Calculated properties

[SevenNet-0 (machine-learned potential)] ordered PtSb0.5As0.5 (No. 187), (0001) plane strained biaxially by +2%: cell volume per atom = 20.3 Å³/atom
[PBE] ordered Ta0.25Nb0.75Sb (No. 25): cell volume per atom = 21.4 Å³/atom